1. the gas-phase dissociation SbOF2 → SbF2 + O: B2GP-PLYP-D3(BJ)//ωB97X-D3(BJ) (remark: not checked against measurements) bond dissociation energy at 0 K 3.08 eV
2. aqueous conversion of [Zn(HS)(H2O)4]⁺ (distorted trigonal bipyramidal, singlet) to [Zn(HS)(H2O)3]⁺ (tetrahedral, singlet), balanced by liquid water; ligand, in any protonation state: sulfide: PBE0-D3(BJ)/SMD//B3LYP-D4 with no outer waters (remark: not checked against measurements) standard Gibbs energy change at 25 °C -3.3 kJ/mol
3. interstitial O in a stack of amorphous HfO2 between TiN(001) electrodes with 5.2 more O per nm², 1.8 Å from the electrode's outer plane at interface 2, 8.6×10¹³ per cm²: PBEsol (remark: one site in one model; the defect moves or rebonds away from this site) number of Bader electrons that the electrode gains from the defect -0.86, Bader charge of the O atom -1.16 e
4. α-cristobalite SiO<sub>2</sub> cut along the (101) plane and hydroxylated to 4.9 Q³ Si–OH groups per nm², etch step (*O)3Si(NH2) + HF(g) → (*O)3SiF + NH3(g) (HF replacing NH2), in-plane cell area of 1.63 nm²: HSE06-D3(BJ)//r²SCAN+rVV10 (remark: r2SCAN+rVV10 missed its lab check on barriers) activation barrier (from the adsorbed state) 1.04 eV, transition-state energy (relative to the separated reactants) 0.23 eV, reverse barrier (from the adsorbed products) 1.17 eV
5. polar orthorhombic ZrO<sub>2</sub> (space group Pca2_1) with 3.12% of the cations replaced by Al and 3.12% by Ta, zero stress, single Zr<sub>30</sub>AlTaO<sub>64</sub> SQS, single domain, axis 1 ∥ long axis, axis 3 ∥ P (fluorite reference): r²SCAN+rVV10 clamped-ion piezoelectric constant e33 0.64 C/m², internal-strain part of the piezoelectric constant e33 -2.42 C/m², clamped-ion elastic constant C33 431 GPa
6. 4H-SiC, silicon-vacancy-assisted migration of silicon-site sulfur, path: the lowest for long-range travel within one plane, charge -2: HSE06 (remark: not checked against measurements) migration barrier 4.66 eV
7. reaction SiH<sub>3</sub>(NC<sub>4</sub>H<sub>8</sub>)(g) → SiH<sub>3</sub>(g) + NC<sub>4</sub>H<sub>8</sub>(g), ligand: pyrrolidino: r²SCAN-D4//ωB97X-D3(BJ) (remark: not checked against measurements) bond dissociation energy at 0 K 3.39 eV
8. bare AlN(10-10), ordered monolayer of the thiol C18H38S (R-SH → RS* + H*, R = octadecyl, H* on a surface anion), 4.32 molecules per nm², 2 per cell: r²SCAN+rVV10 on rev-vdW-DF2 geometries (remark: this kind of calculation missed its lab check; such changes were mostly too negative) change in work function on coating (the step in the vacuum level, with no band bending) -0.45 eV